Simulation summary

crystal & case & functional & remark & result \\
\hline
clean TiN (100) facet & tris(methylcyclopentadienyl)yttrium adsorbed on a full inhibitor layer of aniline (bound by aniline → C6H6N* + ½ H2; 4.5 per nm²), less one molecule per cell,, 1.78 nm² slab cell, gas phase at 10 Pa & transition-state theory on rev-vdW-DF2//r2SCAN+rVV10 & not checked against measurements; with estimated vibrations & log10(equilibrium coverage) of the molecularly adsorbed species at 250 °C, as a fraction of sites and with reactions neglected -8.8 \\
amorphous HfO2 with 6.7 OH per nm², carrying the product of O-H* + WF6 → O-WF5* + HF & reaction WF5* + H2 → WHF4* + HF, 1.19 nm² cell & r2SCAN+rVV10 & not checked against measurements; one patch of a glass that a learned potential made; the precursor's own reaction is doubtful & activation barrier from the adsorbed state 1.63 eV; apparent activation energy relative to the separated reactants 1.49 eV; reaction energy from the separated reactants to the adsorbed products 0.32 eV; ΔEr for non-interacting reactants going to non-interacting products 0.79 eV; energy cost of desorbing the volatile by-product 0.46 eV \\
a-SiO₂ with a surface OH coverage of 4.1 per nm² & bis(N,N'-diisopropylacetamidinato)cobalt adsorbed on a full inhibitor layer of (dimethylamino)trimethylsilane (bound by SiMe3(NMe2) + H* → SiC3H9* + C2H7N; 2.8 per nm²), less one molecule per cell,, slab cell with a surface area of 1.45 nm² & r2SCAN+rVV10 & one patch of a glass that a learned potential made; the slab has a lower form & shortest intermolecular H···H contact (molecule to inhibitor) 2.20 Å; precursor Co height relative to the top of the undisturbed layer (highest heavy atom) 2.7 Å; net Bader charge of the adsorbed molecule 0.00 e \\
W(110), with half a layer of O in threefold hollows (2×1) & reaction MoO2Cl2 → MoO2Cl* + Cl* at a full inhibitor layer of (dimethylamino)trimethylsilane (bound by SiMe3(NMe2) → SiC3H9* + C2H6N*; 1.2 per nm²), 1.70 nm² cell, gas at 10 Pa & transition-state theory on optB88-vdW//r2SCAN+rVV10 & not checked against measurements; an unconfirmed saddle; with estimated vibrations & Arrhenius activation energy for reaction from the adsorbed state (400 °C) 0.23 eV; log10 of the forward rate constant from the adsorbed state (s⁻¹) at 400 °C 11.5; log10 of the rate constant of the reverse reaction in s⁻¹ at 400 °C 10.4; lg(rf / s⁻¹) per site, reverse reaction excluded, T = 400 °C 4.2 \\
bare Ru(0001) & reaction [C6H15O3Si]* + HfCp2Me2 → Me* + [C6H15O3Si]Hf(C5H5)2Me* (HfCp2Me2 = bis(cyclopentadienyl)dimethylhafnium) at a full inhibitor layer of trimethoxy(propyl)silane (bound by Si(nPr)(OMe)3 → SiC6H15O3* + ½ H2; 1.9 per nm²), 1.57 nm² cell & optB88-vdW//r2SCAN+rVV10 & not checked against measurements; an unconfirmed saddle & apparent activation energy relative to the separated reactants 0.60 eV; activation barrier from the adsorbed state 1.45 eV \\